Simulation summary

1. Cu2Ni2AgAuIn4 (Cm): SCAN+rVV10 (remark: doubtful: it includes the strain energy of another functional's geometry) E_form -0.13 eV/atom
2. MoNb (Imma): r2SCAN-L E_form -0.12 eV/atom
3. Ag3CuTl4S4 (I-42m): SCAN+rVV10 (remark: doubtful: it includes the strain energy of another functional's geometry) E_form -0.26 eV/atom
4. Al2PtRu (Pmmm): r2SCAN+SOC E_form -0.96 eV/atom
5. Al5CuTa2 (P4/mmm): HSE06 (remark: doubtful: it includes the strain energy of another functional's geometry) E_form -0.24 eV/atom
6. SrNi2Zn3 (P6/mmm): LAK E_form -0.18 eV/atom
7. Si3GeS8 (P1): r2SCAN+D3(BJ) E_form -0.74 eV/atom
8. CdRbAs (P4/nmm): LDA (remark: doubtful: it includes the strain energy of another functional's geometry) E_form -0.47 eV/atom
9. CuZnBa2P2 (P-6m2): PET-OMat-S (machine-learned potential) E_form -0.70 eV/atom
10. Na2Li2ZrO4 (C2/m): MACE-MPA-0 (machine-learned potential) E_form -2.38 eV/atom
11. IrPO4 (I4_1md): HSE06 (remark: doubtful: it includes the strain energy of another functional's geometry) E_form -1.29 eV/atom
12. RhCrHf2 (P4/mmm): PBEsol E_form -0.41 eV/atom
13. GaScAg2SSe3 (P1): PET-OMat-S (machine-learned potential) E_form -0.73 eV/atom
14. Ga3In4P3As4 (R3m): HSE06 E_form -0.37 eV/atom
15. ZnTiGe (P-6m2): LDA E_form -0.29 eV/atom
16. Ga2CoNi (P4/mmm): PBEsol E_form -0.36 eV/atom